| formula | symmetry | system | theory | e²qQ/h of ²⁷Al [MHz] | Voronoi atomic spin population ρ [electrons] |
|---|---|---|---|---|---|
| AlN | - | Mn on the Al site (Mn_Al), charge 0, spin 2, about C3v symmetry, nucleus: Al with 4 N at 1.89 to 1.90 Å, 4.35 Å from the atom with the most spin, mean of 3 alike | PBEsol on HSE06 geometries | 1.52 | 0.000 |
| α-Al2O3 | R-3c | Pb on the Al site (Pb_Al), charge 0, spin 1/2, about C3 symmetry, nucleus: Al with 6 O at 1.88 to 1.96 Å, 2.96 Å from the atom with the most spin | DD-PBE0 on HSE06 geometries | 2.10 | -0.001 |